Calculated properties

rev-vdW-DF2 predicts that the band of the O-C stretch of CH3 bonded to O (the 3rd highest in wavenumber of 3 such; one mode per cell) at the reacting site before the step O-Hf(OMe)3* + H2O → O-Hf(OH)(OMe)2* + MeOH (earlier: Hf(OMe)4 monomer binds at O-H and loses OMe as MeOH) on α-cristobalite SiO2(101) with 4.9 single silanols per nm² (1.6 nm² cell) (remark: such values missed their lab check in r2SCAN+rVV10) has a harm. freq. of 1035 cm⁻¹.
DFT-PBEsol predicts that the band of the rock of SiH3 bonded to Si (2 modes per cell) at the reacting site after the step Si2H6(g) → Si2H5* + H* (at two neighbouring top atoms (bare Si and bare Si)) on Si(111) surface with all other sites capped by H (1.2 nm² surface cell) (remark: the product may have lower forms) has an intensity-weighted band center in the harmonic approximation of 481 cm⁻¹.
r2SCAN+rVV10 gives a gain peak (mostly the O-H stretch of hydrogen-bonded OH bonded to two Hf; the lower in wavenumber of 2 such) in the infrared difference spectrum (after less before, reacting groups only, field normal to the surface, 20 cm-1 line width) of the step O-H* + SiCl4 → O-SiCl3* + HCl on hydroxyl-terminated monoclinic HfO2(-111) with 2.3 terminal and 2.3 bridged OH per nm² (1.3 nm² surface cell) (remark: such values missed their lab check in r2SCAN+rVV10; the product may have lower forms) a harm. freq. of 3240 cm⁻¹.